Simulation summary

Formula; System; Theory; Remark; Thermochemical threshold energy at 0 K [eV]
electron-impact fragmentation of RhH(OAc)2 gas into the positive ion RhH(OAc)⁺ and the negative ion OAc⁻; -; r²SCAN-D4//ωB97X-D3(BJ); not checked against measurements; 8.94
H⁻ production by DEA to gas-phase SnH3I with SnH2I as the neutral fragment; -; B2GP-PLYP-D3(BJ)//ωB97X-D3(BJ); not checked against measurements; 2.49
F⁻ production by DEA to gas-phase MoH2F with MoH2 as the neutral fragment; -; B2GP-PLYP-D3(BJ)//ωB97X-D3(BJ); not checked against measurements; 1.85
gas-phase dissociative electron attachment e⁻ + Fe(CO)3(SMe2) → Fe(CO)2(SMe2)⁻ + CO; -; PBE0-D3(BJ)//ωB97X-D3(BJ); "not checked against measurements; a ground state's spin is unsure"; 0.80
the gas-phase ion-pair formation e⁻ + Si2H4 → Si2H3⁺ + H⁻ + e⁻; parent molecule: disilene; PBE0-D3(BJ)//ωB97X-D3(BJ); not checked against measurements; 10.23
gas-phase DEA pathway from B(SH)3 to the fragment anion SH⁻ and its neutral counterpart B(SH)2; -; PBE0-D3(BJ)//ωB97X-D3(BJ); not checked against measurements; 2.04
gas-phase dissociative electron attachment e⁻ + SnMe3(SiCl3) → SnMe3⁻ + SiCl3; -; ωB97M-V//ωB97X-D3(BJ); not checked against measurements; 1.49
gas-phase dissociative electron attachment e⁻ + TiCp(OMe)2 → Ti(OMe)2 + Cp⁻; -; r²SCAN-D4//ωB97X-D3(BJ); not checked against measurements; 2.31